DFT results

compound	symmetry	case	method	remark	result
YPd3Ga4	P4/mmm	-	r²SCAN+SOC	-	calculated energy band gap 0.00 eV
AuLaSi₂	R3̄m, no. 166	on the lattice of LaRhSi2	DFT-PBEsol	-	e-ph resistivity at 300 K (I ∥ ab) 27.68 μΩ·cm; 300 K lattice-scattering resistivity along c 34.62 μΩ·cm; λ_e-ph 0.199; mean free path of electrons at 300 K 16.61 nm
Cu₃P₂	P4̄m2, no. 115	-	DFT (r2SCAN)	-	volume per atom 13.7 Å^3/atom
cubic CaO₃Si perovskite	Pm3̄m, no. 221	+1.5% biaxial strain in the (110) plane	B1WC	-	calculated smallest direct gap 6.394 eV; E_strain 6.689 meV atom⁻¹; average in-plane stress (σ_xx + σ_yy)/2 (tensile > 0) 8.108 GPa
In₂N	R3̄m, no. 166	-	DFT (r2SCAN)	-	near-Fermi-level density of states (DOS, window half-width ≈ 0.2 eV) 0.246 states/eV per atom
AuRuZn₂	Fm3̄m, no. 225	-	DFT (r2SCAN)	-	near-Fermi-level density of states (DOS, window half-width ≈ 0.2 eV) 0.373 states/eV per atom; average band velocity magnitude at E_F 5.730 10⁵ m/s; free-carrier plasma energy averaged over all directions 5.199 eV; bulk resistivity × MFP, directional mean 12.36 10⁻¹⁶ Ω m²
Cu2TlAlS3Se	P1	-	hybrid DFT (HSE06)	-	volume per atom 21.2 Å^3/atom
Nb₂PtSi₂	Immm, no. 71	-	DFT (r2SCAN)	-	ρ(300 K) 26.6 μΩ·cm
Ge₃S₂Se₂Sn	R3m, no. 160	-	PET-OMAD-S (machine-learned potential)	without LO-TO splitting	maximum zone-center phonon frequency (no LO-TO splitting) 250 cm^-1
AgAsBaSe₃	P2₁/m, no. 11	-	MGGAC	-	calculated energy band gap 0.51 eV
CLuSSc	R3m, no. 160	-	DFT-PBEsol	-	volume per atom 15.7 Å^3/atom
BeLiAgGeS4	I-4	-	CAM-B3LYP+SOC	-	calculated energy band gap 5.27 eV
ScGa4AlP6	P3m1	-	DFT-PBEsol	doubtful: the cell is unstable against strain in DFT	c11 129.3 GPa; c12 62.35 GPa; c13 44.92 GPa; c33 162.0 GPa; c44 -57.55 GPa
LiCd2InS4	I-42m	-	HISS	-	calculated smallest direct gap 3.243 eV; orientationally averaged effective hole mass (harmonic average) 0.501 m₀; shear modulus (VRH average) 19.41 GPa; VRH Young's modulus 51.71 GPa; c11 64.55 GPa; c12 42.09 GPa
Sr2MnPbTe4	P2/m	on the lattice of Sr2CaPbTe4	PET-OMat-S (machine-learned potential)	-	wavenumber of the lowest-lying optical phonon at the Brillouin zone centre (negative if imaginary) -40.91 cm^-1
AsBi₃Ga₃In	Amm2, no. 38	+1% biaxial strain in the (001) plane	GAM	without LO-TO splitting	maximum zone-center phonon frequency (no LO-TO splitting) 179 cm^-1
AgAuS₂	C2/m, no. 12	-	r²SCAN-L	-	calculated energy band gap 0.00 eV
In5N2P2As	R3m	-	r²SCAN+SOC	-	ΔH_f -0.07 eV/atom
GaInO₇Zn₄	P6₃/mmc, no. 194	-2.4% biaxial strain in the (11-20) plane	SevenNet-0 (machine-learned potential)	-	E_strain 8.601 meV atom⁻¹; average in-plane stress (σ_xx + σ_yy)/2 (tensile > 0) -4.536 GPa
Cu₂InO₄Sc	P6̄m2, no. 187	2 + 2 superlattice	r²SCAN0	-	calculated energy band gap 2.91 eV
CoTaO3	R-3	on the lattice of CoVO3	DFT-PBEsol	-	wavenumber of the lowest-lying optical phonon at the Brillouin zone centre (negative if imaginary) 130.1 cm^-1
CaSr₂Te₃	P3̄m1, no. 164	-	M05	-	calculated smallest direct gap 4.168 eV
V5Al	Cmmm	-	DFT (r2SCAN)	-	ρ(300 K) 57.6 μΩ·cm
BaAgGe	P-6m2	-	DFT (LDA)	-	near-Fermi-level density of states (DOS, window half-width ≈ 0.2 eV) 0.954 states/eV per atom; average band velocity magnitude at E_F 3.128 10⁵ m/s; free-carrier plasma energy averaged over all directions 3.937 eV; ω_p (basal plane) 4.515 eV; c-axis Drude plasma frequency 2.394 eV; bulk resistivity × MFP, directional mean 15.25 10⁻¹⁶ Ω m²
O₂SSc₂	P3̄m1, no. 164	+1.5% biaxial strain in the (0001) plane	MACE-MPA-0+D3(BJ) (machine-learned potential)	-	E_strain 4.914 meV atom⁻¹; average in-plane stress (σ_xx + σ_yy)/2 (tensile > 0) 3.862 GPa
Al₄As₅Ga	I4̄m2, no. 119	-	DFT-PBEsol	-	calculated smallest direct gap 1.348 eV
Ir₂Ni	P3̄m1, no. 164	-	DFT (r2SCAN)	without LO-TO splitting	maximum zone-center phonon frequency (no LO-TO splitting) 263 cm^-1
MgMn₃STe₃	C2, no. 5	-	DFT-PBEsol	-	Debye temperature derived from elastic moduli 171.0 K
KMgTeI	P3m1	-	hybrid DFT (HSE06)	-	calculated energy band gap 3.38 eV
Mo₄ScTi	F4̄3m, no. 216	-	SCAN	-	calculated energy band gap 0.00 eV
In₂Mg	C2/c, no. 15	-	DFT (LDA)	doubtful: it includes the strain energy of another functional's geometry	ΔH_f -0.06 eV/atom
Pt7Ni2	P-31m	+2.4% biaxial strain in the (11-20) plane, other dimensions held	SevenNet-0 (machine-learned potential)	-	E_strain 23.05 meV atom⁻¹; average in-plane stress (σ_xx + σ_yy)/2 (tensile > 0) 9.841 GPa